* wurtzite gallium mononitride (space group P6₃mc), Nᵢ–S_N complex: r2SCAN meta-GGA (remark: S_N–N_i(+4) has rearranged away from the named sites; S_N–N_i(+4) may not be converged) binding energy (positive if they attract) (S_N(+1) + N_i(+3) → S_N–N_i(+4)) -2.36 eV
* 2H-tungsten(IV) selenide (space group P6₃/mmc), Hᵢ–P_Se complex: r2SCAN meta-GGA binding energy (positive if they attract) (P_Se(-1) + H_i(+1) → P_Se–H_i(0)) 1.37 eV
* alpha-quartz silicon(IV) oxide (space group P3₂21), Hᵢ–As_Si complex: PBE0 (remark: As_Si–H_i(+2) is lower with its parts further apart) binding energy (positive if they attract) (As_Si(+1) + H_i(+1) → As_Si–H_i(+2)) -1.41 eV
* tetragonal rutile tin(IV) oxide, Zn_Sn–N_O complex: PBE0 (remark: N_O(+4) may not be converged; the host may rearrange around N_O(+4)) binding energy (positive if they attract) (N_O(+4) + Zn_Sn(-1) → N_O–Zn_Sn(+3)) 6.22 eV
* m-zirconium(IV) oxide, Fᵢ–Si_Zr complex: PBE0 (remark: Si_Zr–F_i can rearrange into a lower defect; F_i can rearrange into a lower defect) binding energy (positive if they attract) (Si_Zr(0) + F_i(-1) → Si_Zr–F_i(-1)) 0.88 eV
* hexagonal lanthanum sesquioxide (space group P3̄m1), Y_La–Hf_La complex: r2SCAN meta-GGA binding energy (positive if they attract) (Hf_La(+1) + Y_La(0) → Hf_La–Y_La(+1)) 0.17 eV
* monoclinic hafnium(IV) oxide (space group P2₁/c), V_Hf–W_Hf complex: HSE06 hybrid DFT (remark: W_Hf–v_Hf(-4) may not be converged; W_Hf–v_Hf can rearrange into a lower defect; v_Hf(-4) may not be converged) binding energy (positive if they attract) (W_Hf(0) + v_Hf(-4) → W_Hf–v_Hf(-4)) 0.19 eV
* 4H-carborundum (space group P6₃mc), Nᵢ–P_Si complex: HSE06 hybrid DFT (remark: N_i can rearrange into a lower defect) binding energy (positive if they attract) (Fermi level at the valence band's top) -0.37 eV, binding energy (positive if they attract) (Fermi level at mid-gap) 0.55 eV, binding energy (positive if they attract) (Fermi level at the conduction band's bottom) 1.03 eV, binding energy (positive if they attract) (between neutral defects) 2.12 eV
* ordered Hf₀.₅Zr₀.₅O₂ (space group Pc), Ti_Hf–Al_Zr complex, ordered alloy: PBE0 (remark: the host may rearrange around Al_Zr–Ti_Hf(+2); the host may rearrange around Al_Zr(+1)) binding energy (positive if they attract) (Al_Zr(+1) + Ti_Hf(+1) → Al_Zr–Ti_Hf(+2)) 0.14 eV
* c-diindium trioxide, F_O–C_O complex: r2SCAN meta-GGA (remark: C_O–F_O(+7) may not be converged; C_O(+6) may not be converged) binding energy (positive if they attract) (C_O(+6) + F_O(+1) → C_O–F_O(+7)) -1.69 eV
* beta-Ga2O3 (space group C2/m), Fe on Ga's site next to S on O's site: HSE06 hybrid DFT (remark: Fe_Ga–S_O(+5) may not be converged; the host may rearrange around Fe_Ga–S_O(+5); S_O(+4) may not be converged; the host may rearrange around S_O(+4)) binding energy (positive if they attract) (Fe_Ga(+1) + S_O(+4) → Fe_Ga–S_O(+5)) 0.25 eV
* MgO (space group Fm-3m), B on Mg's site next to N on O's site: HSE06 hybrid DFT (remark: B_Mg–N_O(+4) has rearranged away from the named sites; B_Mg–N_O(+4) may not be converged) binding energy (positive if they attract) (B_Mg(+1) + N_O(+3) → B_Mg–N_O(+4)) 3.41 eV